Relaxed structures from a DFT study of interstitial H near the interface of Al2O3 on Ge(001)

They can include metastable forms and reference structures, such as a clean host or a free molecule. Learned potentials proposed many of the starting structures, and made any amorphous part.

A periodic cell (Al104Ge192H9O180, charge +1), relaxed in HSE06:
485
Lattice="11.3521 11.3521 0 -11.3521 11.3521 0 0.9681 0.4424 29.8057" pbc="T T T"
O -2.82 8.747 0.078
O 8.533 8.74 0.078
Ge -6.339 10.555 0.417
Ge 5.003 10.556 0.421
Ge -9.295 13.313 0.513
Ge 2.059 13.308 0.518
Ge -6.966 15.589 0.471
Ge 4.382 15.589 0.473
Ge -0.76 4.887 0.724
Ge -3.883 12.779 0.666
Ge 7.449 12.782 0.653
Ge -0.758 16.228 0.731
Ge 1.068 6.567 0.793
Ge -3.882 7.454 0.81
Ge 1.074 17.902 0.799
Ge -3.885 18.802 0.812
Ge -1.474 9.714 0.853
Ge -1.476 21.062 0.852
Ge 0.304 3.052 1.915
Ge 3.081 5.778 1.926
Ge -8.011 11.652 1.877
Ge 3.34 11.651 1.89
Ge -5.374 14.299 1.908
Ge 5.965 14.295 1.909
Ge 0.309 14.397 1.925
Ge 3.073 17.104 1.949
Ge -5.513 8.803 1.976
Ge 5.841 8.803 1.979
Ge -2.507 5.857 2.092
Ge 0.247 8.494 2.065
Ge 8.755 11.424 2.148
Ge -2.505 17.206 2.093
Ge 0.243 19.832 2.062
Ge -2.569 11.432 2.168
Ge -9.588 10.118 3.201
Ge 1.757 10.128 3.222
Ge -1.102 1.573 3.341
Ge -6.883 7.263 3.321
Ge 4.471 7.268 3.329
Ge -4.027 4.42 3.351
Ge 1.754 4.357 3.438
Ge -1.059 12.91 3.379
Ge -4.013 15.765 3.363
Ge -4.011 10.021 3.524
Ge 7.338 10.02 3.534
Ge -6.715 12.94 3.469
Ge 4.627 12.95 3.484
Ge 1.765 15.673 3.464
Ge -1.171 7.251 3.604
Ge -1.165 18.59 3.612
Ge -11.053 11.455 4.714
Ge -2.568 2.989 4.768
Ge -5.422 5.862 4.779
Ge 5.945 5.866 4.779
Ge -8.283 8.674 4.76
Ge 3.087 8.694 4.766
Ge 0.367 11.493 4.782
Ge -2.542 14.337 4.773
Ge -8.14 14.368 4.849
Ge 0.31 5.778 4.866
Ge -5.351 11.511 4.903
Ge 5.979 11.497 4.905
Ge 3.164 14.306 4.902
Ge 0.314 17.106 4.867
Ge -2.582 8.669 4.967
Ge -2.58 20.01 4.965
Ge 1.502 1.774 6.038
Ge -1.181 4.415 6.231
Ge 1.7 7.26 6.238
Ge -6.782 10.016 6.197
Ge 4.521 10.065 6.242
Ge 1.703 18.587 6.242
Ge -4.005 7.213 6.292
Ge -1.093 10.112 6.252
Ge -3.911 12.926 6.273
Ge 1.74 12.882 6.285
Ge 7.414 12.928 6.266
Ge -1.132 15.718 6.254
Ge -6.775 15.803 6.274
Ge 4.565 15.781 6.254
Ge -4.002 18.566 6.306
Ge -1.108 21.46 6.266
H -9.041 12.216 7.159
Ge 0.208 3.042 7.696
Ge -2.563 5.812 7.689
Ge 3.135 5.854 7.671
Ge -5.396 8.647 7.701
Ge 0.279 8.657 7.678
Ge 5.937 8.666 7.684
Ge -2.499 11.513 7.701
Ge 3.146 11.464 7.701
Ge 8.828 11.517 7.694
Ge 0.287 14.314 7.676
Ge 5.98 14.349 7.677
Ge -5.35 14.351 7.67
Ge -2.54 17.142 7.679
Ge 3.139 17.181 7.674
Ge 0.281 19.991 7.669
Ge -7.966 11.227 7.939
Ge -1.118 1.56 9.124
Ge -3.94 4.377 9.106
Ge 1.718 4.415 9.087
Ge -1.136 7.228 9.113
Ge 4.538 7.255 9.107
Ge -3.947 10.078 9.099
Ge 1.706 10.062 9.089
Ge 7.384 10.079 9.095
Ge -1.103 12.924 9.131
Ge 4.567 12.906 9.103
Ge -3.933 15.738 9.112
Ge 1.709 15.751 9.091
Ge -1.142 18.575 9.116
Ge 4.54 18.585 9.108
Ge -6.711 12.935 9.174
Ge 1.683 21.338 9.159
Ge 3.09 2.944 10.525
Ge 0.305 5.821 10.548
Ge 5.991 5.832 10.471
Ge -2.559 8.645 10.545
Ge 3.096 8.648 10.512
Ge 8.784 8.65 10.534
Ge 0.327 11.497 10.51
Ge 6.009 11.519 10.55
Ge 11.68 11.507 10.516
Ge 3.1 14.293 10.518
Ge 0.306 17.167 10.546
Ge 5.996 17.172 10.479
Ge -5.297 11.502 10.594
Ge -2.537 14.319 10.552
Ge 8.812 14.32 10.551
Ge 3.114 19.95 10.558
Ge 4.57 4.398 11.826
Ge 4.567 15.742 11.83
Ge -6.831 10.075 11.894
Ge -1.119 10.118 11.89
Ge 4.513 10.084 11.878
Ge 10.227 10.116 11.884
Ge 1.698 1.526 12.02
Ge -1.086 4.351 11.954
Ge -3.997 7.214 11.966
Ge 7.352 7.219 11.964
Ge 1.7 7.273 11.987
Ge 1.696 12.879 12.009
Ge 7.441 12.91 12.025
Ge -1.087 15.704 11.957
Ge 1.693 18.597 12.016
Ge -3.886 12.918 12.052
Ge -2.51 5.782 13.332
Ge 3.18 5.774 13.266
Ge -5.481 8.657 13.325
Ge 5.862 8.666 13.312
Ge -5.41 14.401 13.323
Ge 5.944 14.398 13.322
Ge -2.513 17.137 13.33
Ge 3.185 17.108 13.283
Ge 0.271 8.776 13.366
Ge -8.205 11.428 13.411
Ge 3.143 11.432 13.404
Ge -2.383 11.504 13.446
Ge 8.955 11.51 13.429
Ge 0.268 20.129 13.365
Ge 0.211 2.877 13.47
Ge 0.212 14.225 13.468
Ge -4 10.094 14.612
Ge 7.348 10.095 14.603
Ge 1.805 4.317 14.655
Ge -1.165 7.32 14.695
Ge 4.651 12.85 14.727
Ge -6.699 12.852 14.73
Ge 1.801 15.659 14.666
Ge -1.169 18.674 14.695
Ge 4.478 7.202 14.764
Ge -3.882 15.681 14.785
Ge 7.472 15.676 14.784
Ge 4.479 18.548 14.772
Ge 1.647 10.153 14.927
Ge 1.646 21.502 14.929
Ge -1.218 12.988 15.159
Ge 10.128 12.986 15.15
Ge 0.417 5.897 15.838
Ge 0.415 17.25 15.838
Ge -5.077 6.053 16.006
Ge 6.271 6.057 16.003
Ge -2.804 8.581 16.048
Ge 8.544 8.585 16.045
Ge -4.906 11.845 15.988
Ge 6.445 11.844 15.985
Ge -8.246 14.142 16.118
Ge 3.107 14.137 16.122
Ge 2.78 8.355 16.165
Ge 2.781 19.705 16.168
Ge -3.433 13.828 16.397
Ge 7.918 13.827 16.397
Ge 0.576 0.443 16.576
Ge 0.579 11.793 16.579
O -3.89 7.246 16.679
O 7.458 7.25 16.676
O 1.504 7.062 16.826
O 1.504 18.414 16.826
H -0.307 5.213 17.014
H -0.314 16.573 17.015
O 1.768 1.909 17.093
O 1.773 13.255 17.1
O -2.253 9.497 17.392
O 9.095 9.5 17.389
H -5.431 11.494 17.367
H 5.925 11.484 17.363
O -4.967 14.49 17.378
O 6.385 14.49 17.379
O -7.759 9.117 17.47
O 3.594 9.115 17.469
O 3.587 3.54 17.651
O 5.791 5.842 17.725
O 3.588 14.891 17.654
O 5.793 17.192 17.727
O 0.357 10.99 18.082
O -2.646 13.674 18.06
O 8.706 13.672 18.059
O 0.357 22.344 18.08
O -4.873 9.15 18.209
O 6.478 9.151 18.209
Al -6.1 15.572 18.406
Al 5.252 15.57 18.407
Al 1.839 3.146 18.58
Al 0.989 6.749 18.593
Al -4.751 7.349 18.557
Al 6.601 7.349 18.556
Al 1.84 14.498 18.582
Al 0.989 18.101 18.594
Al -6.566 9.171 18.695
Al 4.785 9.171 18.695
O 1.689 5.083 18.804
O 1.69 16.435 18.805
O 0.056 3.056 18.982
Al -2.996 9.361 19.001
Al 8.355 9.361 18.999
Al -4.303 13.749 18.985
Al 7.049 13.748 18.985
O 0.057 14.408 18.983
O 1.261 8.318 19.183
O -5.558 12.598 19.202
O 5.795 12.597 19.202
O 1.261 19.671 19.181
O -0.602 6.196 19.33
O -0.602 17.549 19.33
O -3.209 7.568 19.393
Al 0.345 9.772 19.383
O -3.209 18.92 19.391
Al 0.345 21.125 19.381
Al -1.486 13.569 19.543
Al 9.866 13.568 19.543
O -6.292 7.672 19.577
O 5.06 7.672 19.577
O -4.76 15.284 19.734
O 6.592 15.282 19.735
O 4.363 4.773 19.829
O -1.286 9.153 19.839
O 4.363 16.126 19.831
O -1.286 20.505 19.836
O -6.895 10.388 19.928
O 4.456 10.387 19.929
Al -0.157 4.571 20.033
Al -0.157 15.923 20.034
O -3.638 10.645 20.056
O 7.714 10.645 20.055
O 2.491 3.006 20.227
Al -5.322 11.276 20.219
Al 6.03 11.275 20.219
O 2.491 14.359 20.229
Al 2.706 4.92 20.332
Al -1.564 7.425 20.331
O -3.242 13.23 20.348
O 8.111 13.23 20.347
Al 2.706 16.272 20.332
Al -1.564 18.778 20.33
O -1.085 12.046 20.556
O 10.267 12.045 20.555
O -1.589 3.73 20.679
O 1.36 10.688 20.694
O -1.59 15.082 20.679
O 1.36 22.04 20.692
O 2.95 6.569 21.082
Al -8.254 10.469 21.088
Al 3.098 10.469 21.089
Al -5.735 15.771 21.139
Al 5.617 15.771 21.14
O 2.949 17.922 21.081
O 1.059 4.958 21.275
Al 4.523 7.488 21.265
O 1.059 16.311 21.276
Al 4.522 18.84 21.265
Al -2.801 11.657 21.351
Al 8.551 11.657 21.351
Al -2.95 14.463 21.606
Al 8.402 14.464 21.606
O 5.65 6.118 21.697
O -0.192 7.361 21.717
Al 0.271 11.786 21.651
Al 11.623 11.785 21.651
O 5.65 17.471 21.697
O -0.192 18.715 21.717
O -2.581 6.969 21.819
O -2.58 18.321 21.818
Al 2.725 2.383 21.873
Al 1.391 6.601 21.923
Al 2.725 13.735 21.875
Al 1.39 17.954 21.923
O -7.838 8.983 22.003
O 3.514 8.983 22.003
O -5.094 11.506 21.992
O 6.259 11.506 21.992
O -7.904 11.997 22.013
O 3.449 11.997 22.013
O -5.112 8.501 22.113
O 6.241 8.5 22.113
O -6.79 14.643 22.061
O 4.563 14.643 22.063
O 0.97 1.885 22.322
Al -4.283 6.969 22.282
Al 7.069 6.969 22.282
O 0.971 13.238 22.323
O -4.095 15.559 22.332
O 7.258 15.56 22.331
O -2.539 13.017 22.571
O 8.813 13.017 22.57
O -2.854 10.332 22.675
O 8.498 10.331 22.674
Al -1.318 7.093 23.054
Al -4.594 9.861 23.104
Al 6.758 9.86 23.104
Al -6.449 11.94 23.06
Al 4.904 11.94 23.06
Al -1.318 18.445 23.054
O -0.079 10.88 23.151
O 11.273 10.878 23.151
O 2.576 3.239 23.496
O 2.577 14.591 23.498
O 1.704 6.69 23.583
O 1.704 18.043 23.584
Al -7.497 9.057 23.758
Al 3.855 9.057 23.757
Al -7.056 14.799 23.808
Al 4.297 14.799 23.809
O -6.242 10.368 23.869
O 5.111 10.367 23.868
Al 0.896 2.683 24.044
O -3.966 6.429 23.951
Al -1.592 10.24 23.962
Al 9.76 10.239 23.961
Al 0.897 14.035 24.045
O -3.965 17.78 23.95
Al -4.246 15.927 24.092
Al 7.106 15.928 24.092
O -0.976 5.777 24.23
O -1.349 8.448 24.172
O -0.976 17.13 24.231
O -1.35 19.799 24.172
O -6.527 13.168 24.31
Al -2.486 13.178 24.283
O 4.827 13.168 24.31
Al 8.866 13.178 24.283
O -1.057 2.885 24.421
O 4.428 7.587 24.386
O -1.058 14.237 24.421
O 4.427 18.94 24.39
O -6.052 16.112 24.523
O 5.3 16.113 24.524
O -8.764 10.011 24.635
O 2.588 10.013 24.633
Al 1.046 10.903 24.555
O -3.982 14.104 24.555
O 7.37 14.104 24.553
Al 1.046 22.254 24.555
Al 0.767 5.915 24.721
Al 0.768 17.267 24.722
O -4.22 9.107 24.831
O 7.132 9.106 24.831
O 1.314 1.223 25.046
O -2.323 11.556 24.984
O 9.03 11.555 24.984
O 1.315 12.576 25.047
O 0.868 4.23 25.176
O 0.868 15.582 25.177
Al -1.422 4.386 25.383
Al 4.897 6.329 25.432
Al -3.719 7.457 25.367
Al 7.634 7.456 25.367
Al -1.422 15.738 25.383
Al 4.896 17.681 25.434
O -0.136 10.056 25.577
O -0.136 21.408 25.577
O -3.199 4.696 25.661
O -3.2 16.048 25.661
Al -0.639 8.248 25.929
Al -0.639 19.598 25.929
O 0.664 6.976 26.134
Al -6.18 12.81 26.05
Al 5.174 12.809 26.05
O 0.666 18.329 26.135
O -4.775 11.72 26.17
O 6.578 11.719 26.168
Al -4.94 9.966 26.258
Al 6.414 9.966 26.258
Al -4.05 14.574 26.307
Al 7.303 14.573 26.306
O -2.314 7.628 26.399
Al -8.111 10.142 26.356
Al 3.242 10.144 26.355
O -2.314 18.978 26.4
O -5.019 6.877 26.468
O 6.333 6.875 26.467
O -7.638 11.928 26.46
O 3.715 11.929 26.459
O 2.752 3.089 26.667
O 3.763 5.87 26.715
Al -2.958 11.662 26.712
Al 8.394 11.661 26.712
Al -9.241 12.786 26.742
Al 2.113 12.786 26.745
O 2.752 14.443 26.668
O 3.763 17.223 26.718
O -5.687 14.311 26.814
O 5.668 14.31 26.814
O -2.837 13.482 26.883
O 8.518 13.481 26.877
Al 0.902 3.83 26.95
O -0.908 4.046 27.041
O 2.759 8.504 26.953
O -6.479 9.603 26.954
O 4.875 9.603 26.956
Al 0.902 15.182 26.951
O -0.908 15.397 27.041
O 2.755 19.859 26.964
O -9.667 10.967 27.215
O 1.686 10.966 27.215
Al 2.141 6.834 27.256
O -3.447 9.954 27.314
O 7.907 9.952 27.313
Al 2.141 18.186 27.261
Al -0.096 10.563 27.42
Al -0.097 21.915 27.42
O 0.574 2.158 27.476
O 0.574 13.51 27.476
Al 3.44 4.35 27.61
O -0.655 8.901 27.643
O -1.377 11.731 27.571
O 9.975 11.73 27.573
Al 3.439 15.703 27.615
O -0.655 20.252 27.643
Al -1.22 13.616 27.746
Al 10.131 13.616 27.745
O 1.763 5.087 27.861
Al -2.382 8.657 27.921
Al 8.97 8.655 27.922
O 1.761 16.44 27.862
Al -4.969 6.828 28.273
Al 6.383 6.824 28.271
Al 3.878 8.617 28.418
Al 3.879 19.97 28.424
O -3.359 7.466 28.897
H -5.809 10.511 28.868
H 5.544 10.493 28.876
O -5.116 16.547 28.883
O 6.229 16.553 28.884
O -3.362 18.817 28.897
O 2.534 7.331 28.96
Al -9.225 11.035 28.977
Al 2.128 11.036 28.978
O -8.773 12.711 29.004
O 2.582 12.711 29.003
O 2.546 18.675 28.967
O -6.109 7.797 29.067
O 5.235 7.785 29.063
H -0.38 5.033 29.162
H -0.379 16.38 29.169
O 0.414 10.779 29.288
O 0.414 22.128 29.289
O 3.949 3.768 29.366
O -8.06 9.924 29.448
O 3.292 9.922 29.443
O -1.77 13.945 29.405
O 9.573 13.947 29.402
O 3.947 15.121 29.368
O -4.064 12.105 29.692
O 7.27 12.11 29.677

A periodic cell (Al104Ge192H9O180, net moment 1 μB), relaxed in HSE06:
485
Lattice="11.3521 11.3521 0 -11.3521 11.3521 0 0.9681 0.4424 29.8057" pbc="T T T"
O -2.824 8.747 0.073
O 8.531 8.736 0.07
Ge -6.345 10.561 0.429
Ge 4.997 10.557 0.421
Ge -9.302 13.315 0.513
Ge 2.053 13.31 0.519
Ge -6.971 15.594 0.473
Ge 4.377 15.593 0.477
Ge 7.433 12.781 0.642
Ge -0.763 4.896 0.723
Ge -3.893 12.784 0.672
Ge -0.759 16.233 0.739
Ge 1.065 6.576 0.79
Ge -3.888 7.457 0.815
Ge 7.463 7.45 0.814
Ge 1.071 17.91 0.805
Ge -1.48 9.718 0.855
Ge -1.482 21.063 0.853
Ge 0.298 3.059 1.913
Ge 3.074 5.787 1.921
Ge -8.019 11.658 1.887
Ge 3.335 11.653 1.892
Ge -5.386 14.3 1.916
Ge 5.961 14.297 1.908
Ge 0.306 14.398 1.931
Ge -5.516 8.807 1.984
Ge 5.84 8.808 1.981
Ge 3.072 17.111 1.954
Ge -2.51 5.86 2.094
Ge 0.24 8.497 2.067
Ge 8.741 11.429 2.136
Ge -2.51 17.208 2.098
Ge 0.241 19.841 2.068
Ge -2.576 11.434 2.172
Ge -9.604 10.135 3.216
Ge 1.752 10.129 3.226
Ge -1.115 1.572 3.327
Ge -6.888 7.27 3.331
Ge 4.468 7.27 3.327
Ge -4.03 4.42 3.353
Ge 1.757 4.365 3.428
Ge -1.065 12.912 3.383
Ge -4.019 15.766 3.366
Ge -4.015 10.026 3.535
Ge 7.337 10.023 3.534
Ge -6.735 12.955 3.485
Ge 4.624 12.953 3.485
Ge 1.762 15.677 3.467
Ge -1.174 7.253 3.608
Ge -1.169 18.594 3.614
Ge -11.059 11.498 4.711
Ge -2.566 2.991 4.766
Ge -5.418 5.864 4.78
Ge 5.935 5.863 4.782
Ge -8.281 8.692 4.768
Ge 3.084 8.693 4.767
Ge 0.361 11.493 4.786
Ge -2.549 14.338 4.778
Ge 0.308 5.773 4.862
Ge -5.369 11.512 4.908
Ge 5.977 11.499 4.906
Ge 3.162 14.309 4.905
Ge -8.19 14.364 4.855
Ge 0.313 17.113 4.871
Ge -2.587 8.664 4.971
Ge -2.581 20.016 4.969
Ge 1.547 1.707 6.1
Ge -1.167 4.4 6.236
Ge 1.696 7.255 6.237
Ge -6.768 10.005 6.22
Ge 4.52 10.065 6.242
Ge 1.702 18.598 6.243
Ge -1.1 21.473 6.25
Ge -3.992 7.194 6.302
Ge -1.1 10.112 6.255
Ge -3.922 12.926 6.274
Ge 1.737 12.884 6.287
Ge 7.416 12.93 6.266
Ge -1.135 15.722 6.254
Ge -6.793 15.79 6.259
Ge 4.564 15.786 6.255
Ge -4.005 18.565 6.304
H -8.93 12.129 7.076
Ge 0.225 3.023 7.67
Ge -2.548 5.796 7.681
Ge 3.132 5.846 7.669
Ge -5.385 8.634 7.687
Ge 0.276 8.655 7.677
Ge 5.936 8.665 7.685
Ge -2.508 11.512 7.703
Ge 3.144 11.465 7.701
Ge 8.835 11.519 7.691
Ge 0.284 14.317 7.678
Ge -5.362 14.354 7.67
Ge 5.98 14.352 7.676
Ge -2.54 17.145 7.683
Ge 3.139 17.189 7.676
Ge 0.282 20.009 7.667
Ge -7.825 11.101 8.076
Ge -1.112 1.573 9.116
Ge -3.939 4.381 9.105
Ge 1.707 4.406 9.079
Ge -6.816 7.25 9.106
Ge -1.14 7.225 9.112
Ge 4.536 7.25 9.103
Ge -3.965 10.079 9.097
Ge 1.704 10.06 9.088
Ge 7.388 10.081 9.091
Ge -1.109 12.925 9.131
Ge 4.568 12.908 9.102
Ge -3.935 15.735 9.109
Ge 1.708 15.756 9.09
Ge -1.135 18.582 9.112
Ge -6.708 12.931 9.179
Ge 1.692 21.343 9.161
Ge 3.091 2.946 10.519
Ge 0.305 5.817 10.542
Ge 5.99 5.829 10.469
Ge 3.096 8.646 10.51
Ge -2.564 8.651 10.537
Ge 8.787 8.652 10.533
Ge 0.325 11.498 10.507
Ge 6.011 11.519 10.547
Ge 11.678 11.509 10.506
Ge 3.1 14.296 10.516
Ge 8.811 14.319 10.545
Ge 5.989 17.179 10.472
Ge -5.295 11.519 10.598
Ge -2.541 14.318 10.557
Ge 0.306 17.171 10.55
Ge 3.096 19.949 10.562
Ge 4.571 4.394 11.827
Ge 4.569 15.743 11.829
Ge -6.835 10.08 11.875
Ge -1.118 10.115 11.888
Ge 4.513 10.083 11.875
Ge 10.233 10.117 11.883
Ge 1.697 1.526 12.013
Ge -1.088 4.351 11.95
Ge -4 7.217 11.961
Ge 7.353 7.218 11.959
Ge 1.701 7.268 11.984
Ge 1.695 12.879 12.006
Ge 7.445 12.909 12.022
Ge -1.088 15.704 11.954
Ge 1.7 18.584 12.029
Ge -3.872 12.908 12.066
Ge -2.513 5.784 13.327
Ge 3.184 5.772 13.265
Ge -5.486 8.665 13.315
Ge 5.864 8.666 13.309
Ge -5.403 14.4 13.322
Ge 5.946 14.396 13.318
Ge -2.513 17.137 13.329
Ge 3.185 17.096 13.294
Ge 0.273 8.773 13.362
Ge -8.204 11.428 13.403
Ge 3.143 11.432 13.401
Ge 8.957 11.507 13.427
Ge 0.269 20.124 13.365
Ge 0.211 2.876 13.466
Ge -2.369 11.502 13.457
Ge 0.212 14.223 13.468
Ge -4 10.093 14.609
Ge 7.349 10.094 14.602
Ge 1.805 4.317 14.653
Ge -1.166 7.32 14.691
Ge 4.653 12.849 14.726
Ge -6.7 12.853 14.725
Ge 1.801 15.65 14.674
Ge -1.169 18.673 14.695
Ge 4.479 7.203 14.763
Ge -3.882 15.681 14.786
Ge 7.472 15.676 14.782
Ge 4.482 18.549 14.768
Ge 1.647 10.152 14.924
Ge 1.649 21.502 14.925
Ge 10.129 12.983 15.148
Ge -1.21 12.982 15.163
Ge 0.417 5.898 15.835
Ge 0.415 17.248 15.837
Ge -5.078 6.053 16.004
Ge 6.271 6.057 16.003
Ge -2.804 8.581 16.046
Ge 8.545 8.584 16.044
Ge -4.905 11.848 15.983
Ge 6.448 11.845 15.983
Ge -8.245 14.142 16.115
Ge 3.109 14.131 16.126
Ge 2.783 8.357 16.163
Ge 2.785 19.706 16.164
Ge -3.425 13.826 16.392
Ge 7.924 13.825 16.393
Ge 0.578 0.439 16.573
Ge 0.583 11.789 16.582
O -3.89 7.245 16.683
O 7.453 7.254 16.682
O 1.503 7.064 16.827
O 1.505 18.414 16.826
H -0.305 5.216 17.013
H -0.312 16.576 17.019
O 1.77 1.908 17.094
O 1.781 13.246 17.112
O -2.251 9.492 17.394
O 9.094 9.5 17.391
H -5.424 11.487 17.362
H 5.929 11.479 17.36
O -4.965 14.49 17.381
O 6.387 14.489 17.382
O -7.76 9.114 17.473
O 3.591 9.115 17.474
O 3.587 3.54 17.651
O 5.789 5.842 17.726
O 3.59 14.889 17.658
O 5.792 17.192 17.727
O 0.359 10.984 18.086
O -2.644 13.674 18.061
O 8.708 13.672 18.061
O 0.358 22.344 18.081
O -4.872 9.15 18.211
O 6.478 9.154 18.215
Al -6.098 15.57 18.404
Al 5.254 15.569 18.407
Al 1.842 3.144 18.577
Al 0.988 6.748 18.589
Al -4.749 7.347 18.552
Al 6.602 7.35 18.551
Al 1.844 14.494 18.583
Al 0.988 18.1 18.589
Al -6.565 9.17 18.694
Al 4.785 9.171 18.696
O 1.689 5.082 18.805
O 1.689 16.434 18.808
O 0.058 3.055 18.983
Al -2.997 9.36 19
Al 8.354 9.362 18.998
Al -4.302 13.75 18.983
Al 7.05 13.748 18.983
O 0.06 14.407 18.985
O 1.26 8.313 19.191
O -5.56 12.604 19.21
O 5.794 12.601 19.208
O 1.258 19.668 19.185
O -0.603 6.195 19.33
O -0.602 17.548 19.331
O -3.21 7.567 19.395
Al 0.345 9.769 19.385
O -3.21 18.921 19.392
Al 0.345 21.125 19.379
Al -1.485 13.569 19.541
Al 9.867 13.568 19.541
O -6.29 7.671 19.577
O 5.06 7.672 19.577
O -4.756 15.285 19.735
O 6.594 15.283 19.737
O 4.364 4.77 19.829
O -1.287 9.152 19.841
O 4.365 16.125 19.832
O -1.287 20.505 19.837
O -6.894 10.387 19.929
O 4.457 10.388 19.931
Al -0.154 4.57 20.032
Al -0.154 15.923 20.032
O -3.637 10.646 20.055
O 7.715 10.646 20.057
O 2.492 3.006 20.227
Al -5.321 11.277 20.219
Al 6.031 11.276 20.219
O 2.493 14.359 20.232
Al 2.707 4.919 20.33
Al -1.565 7.424 20.33
O -3.241 13.23 20.347
O 8.111 13.23 20.348
Al 2.707 16.272 20.333
Al -1.564 18.778 20.328
O -1.084 12.046 20.557
O 10.268 12.046 20.557
O -1.588 3.73 20.679
O 1.36 10.687 20.697
O -1.588 15.083 20.678
O 1.361 22.04 20.692
O 2.952 6.567 21.083
Al -8.253 10.468 21.088
Al 3.098 10.469 21.09
Al -5.734 15.77 21.138
Al 5.618 15.771 21.14
O 2.951 17.921 21.083
O 1.06 4.957 21.275
Al 4.524 7.487 21.265
O 1.06 16.311 21.277
Al 4.524 18.84 21.265
Al -2.8 11.658 21.35
Al 8.552 11.658 21.351
Al -2.95 14.464 21.604
Al 8.403 14.464 21.606
O 5.651 6.118 21.697
O -0.192 7.361 21.717
Al 0.272 11.786 21.652
Al 11.625 11.784 21.65
O 5.65 17.471 21.699
O -0.191 18.715 21.717
O -2.581 6.969 21.818
O -2.579 18.321 21.817
Al 2.726 2.383 21.872
Al 1.391 6.602 21.92
Al 2.727 13.736 21.877
Al 1.391 17.955 21.922
O -7.838 8.983 22.004
O 3.514 8.982 22.003
O -5.093 11.506 21.993
O 6.259 11.505 21.993
O -7.903 11.997 22.012
O 3.45 11.998 22.015
O -5.111 8.501 22.113
O 6.242 8.5 22.111
O -6.787 14.642 22.062
O 4.565 14.643 22.065
O 0.972 1.884 22.322
Al -4.283 6.97 22.282
Al 7.07 6.969 22.28
O 0.972 13.238 22.325
O -4.093 15.561 22.331
O 7.26 15.563 22.33
O -2.539 13.018 22.57
O 8.812 13.018 22.572
O -2.853 10.332 22.675
O 8.5 10.33 22.673
Al -1.319 7.093 23.053
Al -4.593 9.861 23.104
Al 6.759 9.86 23.103
Al -6.448 11.94 23.059
Al 4.905 11.94 23.061
Al -1.318 18.445 23.053
O -0.079 10.882 23.152
O 11.275 10.879 23.151
O 2.578 3.239 23.496
O 2.578 14.592 23.5
O 1.703 6.691 23.581
O 1.703 18.043 23.583
Al -7.498 9.057 23.759
Al 3.854 9.057 23.758
Al -7.054 14.798 23.808
Al 4.299 14.798 23.812
O -6.243 10.367 23.867
O 5.111 10.366 23.867
O -3.964 17.781 23.949
Al 0.898 2.683 24.045
O -3.966 6.431 23.951
Al -1.592 10.241 23.963
Al 9.761 10.24 23.961
Al 0.898 14.036 24.048
Al -4.246 15.928 24.09
Al 7.106 15.93 24.09
O -0.977 5.776 24.227
O -1.35 8.448 24.171
O -0.976 17.129 24.229
O -1.35 19.799 24.171
O -6.526 13.167 24.309
Al -2.487 13.18 24.283
O 4.826 13.166 24.311
Al 8.865 13.179 24.285
O -1.057 2.885 24.418
O 4.427 7.585 24.382
O -1.058 14.238 24.42
O 4.425 18.938 24.389
O 7.368 14.107 24.547
O -6.052 16.113 24.521
O 5.3 16.114 24.525
O -8.765 10.013 24.635
O 2.587 10.017 24.631
Al 1.045 10.907 24.558
O -3.983 14.105 24.552
Al 1.046 22.257 24.558
Al 0.766 5.915 24.719
Al 0.767 17.268 24.723
O -4.221 9.107 24.831
O 7.132 9.105 24.829
O 1.315 1.226 25.048
O -2.324 11.556 24.983
O 9.029 11.553 24.981
O 1.314 12.579 25.05
O 0.868 4.231 25.173
O 0.867 15.583 25.177
Al -1.423 4.386 25.38
Al 4.894 6.33 25.432
Al -3.72 7.458 25.368
Al 7.634 7.456 25.366
Al -1.423 15.739 25.382
Al 4.893 17.682 25.437
O -0.139 10.058 25.576
O -0.138 21.409 25.576
O -3.2 4.697 25.658
O -3.201 16.049 25.659
Al -0.643 8.249 25.929
Al -0.642 19.6 25.929
O 0.66 6.978 26.13
Al -6.18 12.808 26.051
Al 5.174 12.807 26.052
O 0.663 18.331 26.134
O -4.776 11.719 26.168
O 6.579 11.717 26.165
Al -4.94 9.966 26.259
Al 6.414 9.964 26.257
Al -4.051 14.574 26.305
Al 7.303 14.573 26.301
O -2.316 7.629 26.401
Al -8.113 10.144 26.359
Al 3.24 10.147 26.354
O -2.314 18.978 26.4
O -5.021 6.875 26.468
O 6.332 6.874 26.463
O -7.639 11.93 26.46
O 3.714 11.931 26.461
O 2.748 3.093 26.669
O 3.759 5.871 26.712
Al -2.959 11.661 26.712
Al 8.394 11.658 26.709
O 2.749 14.447 26.673
O 3.758 17.224 26.719
Al -9.241 12.788 26.752
Al 2.112 12.79 26.754
O -5.686 14.309 26.811
O 5.671 14.306 26.812
Al 0.899 3.832 26.949
O 2.755 8.506 26.945
O -6.481 9.601 26.947
O 4.872 9.602 26.945
O -2.836 13.482 26.875
O 8.523 13.48 26.859
O -0.91 4.049 27.036
Al 0.898 15.185 26.952
O -0.912 15.4 27.039
O 2.751 19.86 26.962
O -9.669 10.968 27.215
O 1.683 10.968 27.213
Al 2.136 6.837 27.253
O -3.446 9.953 27.312
O 7.907 9.95 27.311
Al 2.136 18.189 27.264
Al -0.098 10.564 27.423
Al -0.098 21.915 27.423
O 0.569 2.16 27.475
O 0.57 13.513 27.478
Al 3.434 4.355 27.616
O -0.655 8.901 27.641
O -1.379 11.732 27.57
O 9.972 11.73 27.572
Al 3.43 15.708 27.622
O -0.655 20.252 27.641
Al -1.224 13.617 27.749
Al 10.127 13.618 27.743
O 1.756 5.092 27.856
Al -2.383 8.658 27.928
Al 8.97 8.654 27.928
O 1.753 16.444 27.861
Al -4.97 6.827 28.275
Al 6.382 6.822 28.27
Al 3.872 8.616 28.413
Al 3.874 19.969 28.425
O -3.363 7.466 28.898
H -5.81 10.511 28.88
H 5.536 10.485 28.88
O -5.122 16.546 28.878
O 6.222 16.552 28.882
O -3.366 18.815 28.896
O 2.528 7.336 28.953
Al -9.228 11.037 28.98
Al 2.123 11.038 28.979
O -8.775 12.714 28.996
O 2.577 12.713 28.999
O 2.542 18.676 28.969
O -6.112 7.797 29.061
O 5.232 7.786 29.052
H -0.385 5.053 29.16
H -0.376 16.385 29.175
O 0.41 10.78 29.287
O 0.411 22.128 29.288
O 3.944 3.772 29.363
O -8.062 9.926 29.442
O 3.289 9.922 29.434
O -1.782 13.946 29.403
O 9.554 13.952 29.39
O 3.94 15.124 29.368
O -4.068 12.107 29.694
O 7.25 12.119 29.655
